With r2SCAN, we obtain for MgTl (R-3m) a ρ_calc of 7.82 g/cm3, an energy relative to the most stable decomposition products of 6 meV atom⁻¹, a cohesive energy per atom of 1.93 eV atom⁻¹ and a D(EF) of 0.35 per eV per atom.
Calculations on Ba3SnS (Pnma) with r2SCAN+rVV10 yield a ρ_calc of 4.52 g/cm3, an energy relative to the most stable decomposition products of 39 meV atom⁻¹ and a cohesive energy per atom of 4.06 eV atom⁻¹.
With PBEsol, we obtain for Y3Rh2Ge3 (Cmcm) a ρ_calc of 7.36 g/cm3 and a D(EF) of 0.46 per eV per atom.
With r2SCAN+rVV10, we obtain for Sr(ClO2)2 (Ccce) a ρ_calc of 3.43 g/cm3, an energy relative to the most stable decomposition products of 278 meV atom⁻¹ and a cohesive energy per atom of 3.30 eV atom⁻¹. When Sr(ClO2)2 (phase not stated) is measured, the density is 3.23 g/cm³ (298 K).
With r2SCAN, we obtain for rock-salt chromium mononitride (Fm-3m) a ρ_calc of 6.17 g/cm3, an energy relative to the most stable decomposition products of -321 meV atom⁻¹ and a cohesive energy per atom of 5.00 eV atom⁻¹. In the lab, it shows a density of 6.14 g/cm³ (fcc) and a cohesive energy of 5.15 eV per atom (rock-salt).
With r2SCAN, we obtain for Nb2ZnC (P63/mmc) a ρ_calc of 7.52 g/cm3, an energy relative to the most stable decomposition products of 81 meV atom⁻¹, a cohesive energy per atom of 5.92 eV atom⁻¹ and a D(EF) of 0.30 per eV per atom.
With r2SCAN, we obtain for NaPbP (R3m) a ρ_calc of 5.26 g/cm3.
Calculations on Ac2GeTe7 (Cmm2) with r2SCAN+D4 yield a ρ_calc of 7.05 g/cm3, an energy relative to the most stable decomposition products of 56 meV atom⁻¹ and a D(EF) of 0.28 per eV per atom.
With optB86b-vdW, we obtain for Ca4Bi2Te3Br2 (R-3m) a ρ_calc of 5.07 g/cm3 and an energy relative to the most stable decomposition products of 36 meV atom⁻¹.
With r2SCAN+rVV10, we obtain for AgIn5Te8 (P-42m) a ρ_calc of 5.78 g/cm3, an energy relative to the most stable decomposition products of -9 meV atom⁻¹ and a cohesive energy per atom of 3.00 eV atom⁻¹.
Calculations on ZnGa2P4 (Pna21) with r2SCAN yield a ρ_calc of 3.88 g/cm3 and a cohesive energy per atom of 3.34 eV atom⁻¹.
With r2SCAN, we obtain for ZnSn(BO3)2 (R-3) a ρ_calc of 5.20 g/cm3, an energy relative to the most stable decomposition products of 9 meV atom⁻¹ and a cohesive energy per atom of 5.61 eV atom⁻¹.